DFT results

formula; space group; case; method; result
Pt2CoMn; P4/mmm; -; DFT (r2SCAN); "V_zz at the Pt nucleus 14.0 ×10²¹ V/m²; electric field gradient asymmetry η at the platinum nucleus 0.12"
Al2FeZr3Hf3; P-62m; -; r2SCAN + SOC; "Hf orbital magnetic moment (spin quantization axis along c) -0.007 Bohr magnetons; Zr orbital magnetic moment (spin quantization axis along c) -0.007 Bohr magnetons; Fe orbital magnetic moment (spin quantization axis along c) 0.041 Bohr magnetons; Hf orbital moment for magnetization along [210] -0.008 Bohr magnetons; Zr orbital moment for magnetization along [210] -0.013 Bohr magnetons; Fe orbital moment for magnetization along [210] 0.038 Bohr magnetons"
PuFeKS3; P21/m; -; r2SCAN+rVV10 shifted to the HSE06 gap; direct optical absorption coefficient α at λ = 589 nm 14 per μm
PuHgBa2S5; Cc; -; r2SCAN+rVV10; atomic volume 26 Å3/atom
Ga3IrRh2Hf3; P-62m; 193Ir Mössbauer spectroscopy; DFT (r2SCAN); "Ir quadrupole splitting 6.86 mm/s; V_zz at the Ir nucleus 44.5 ×10²¹ V/m²; electric field gradient asymmetry η at the iridium nucleus 0.00"
In4AuRhSr2; Amm2; 197Au Mössbauer spectroscopy; DFT (r2SCAN); "Au quadrupole splitting 1.39 mm/s; V_zz at the Au nucleus 12.5 ×10²¹ V/m²; electric field gradient asymmetry η at the gold nucleus 0.58"
α-quartz GeO2; P3121; complex of a missing O atom and a missing O atom; hybrid DFT (HSE06); net spin magnetic moment m_s at defect charge -2 0 Bohr magnetons
BaSr3F8; Pm-3m; V on Sr's site; r2SCAN with HSE06 band edges; "ZPL energy for hole capture by the 0 charge state 5.51 eV; relaxation energy for hole capture in charge state 0 2.24 eV; mean phonon energy E_ph for capture of a hole by the 0 charge state 37 meV; lower-bound estimate of the Huang–Rhys parameter S for hole trapping in charge state 0 61.2; crossing-point barrier for nonradiative multiphonon hole capture by the center in charge state 0 1.19 eV; luminescence peak if a centre of charge 0 captures a hole radiatively 3.27 eV"
Fe2TiSi; Fm-3m; holes; HSE06 + SOC; "S at carrier concentration 1e+18 cm⁻³ and T = 300 K 518 μV/K; S at carrier concentration 1e+19 cm⁻³ and T = 300 K 323 μV/K; S at carrier concentration 1e+20 cm⁻³ and T = 300 K 148 μV/K; S at carrier concentration 1e+21 cm⁻³ and T = 300 K 41 μV/K"
BaNiPtIn2; P4/nmm; -; DFT (r2SCAN); "V_zz at the Pt nucleus -9.93 ×10²¹ V/m²; electric field gradient asymmetry η at the platinum nucleus 0.00"
Pu2HgLiO8; Cmmm; -; r2SCAN+U; "V_zz at the Hg nucleus -54.1 ×10²¹ V/m²; electric field gradient asymmetry η at the mercury nucleus 0.17"
CuSF; P-1; -; DFT (r2SCAN); "Cu 3d partial density of states at the Fermi level per eV per Cu atom 0.32; S 3p partial density of states at the Fermi level per eV per S atom 0.34; F 2p partial density of states at the Fermi level per eV per F atom 0.058"